Computed values

When the Cl-N pair (Cl<sub>C</sub>–N<sub>C</sub>) in 4H-SiC (P6<sub>3</sub>mc) (4H polytype, charge +1, spin 1/2, on the hexagonal site of C and the hexagonal site of C, about C1 symmetry) is calculated with hybrid DFT (HSE06), the N↑ − N↓ summed over all C atoms is 0.27 electrons, the N↑ − N↓ summed over all Cl atoms is 0.02 electrons, the N↑ − N↓ summed over all N atoms is 0.00 electrons and the N↑ − N↓ summed over all Si atoms is 0.70 electrons.

We ran rev-vdW-DF2 on an ordered monolayer of the alkyne C12H5F17 (R-C≡CH → RCC* + ½ H2, R = 1H,1H,2H,2H-perfluorodecyl) on bare Ir(111) surface (2.62 molecules per nm², 1 per cell) (remark: this kind of calculation missed its lab check; such changes were mostly too negative) and found that its change in work function after coating (Δφ) is -0.61 eV.

We ran ωB97M-V/SMD//B3LYP-D4 on transition state 2 of the aqueous-phase In(OH)<sub>2</sub>(H<sub>2</sub>O)-PH<sub>2</sub> + HF reaction (In–P scission, cluster model of InP) (1 further explicit water, etchant at 1 mol/L, a path on which the metal first binds the new group; at this point: In-F forms) and found that its Wiberg bond index of the In–P bond to the leaving group is 0.60, its IAO-derived charge of the indium center is 1.51 e, its charge of the departing P atom in the intrinsic atomic orbital basis is 0.26 e and its Wiberg bond index (WBI) for the incipient In–F bond is 0.10.

When an O atom (neighbours In at 2.09 Å (which has 5 O), In at 2.13 Å (6 O), In at 2.22 Å (6 O), In at 2.23 Å (6 O)) in amorphous oxide of In and Zn in the atomic ratio 2:1 (defect-free, quenched sample 2, 1 eV broadening, energy scale calibrated to ZnO's measured peak) is calculated with LAK with a full core hole on r2SCAN geometries (remark: not checked against measurements; a learned potential made the glass), the oxygen K-edge photoabsorption cross section at peak 1 of 2 is 1.30 Mb and the peak absorption cross section at the oxygen K edge (2nd peak out of 2) is 0.78 Mb.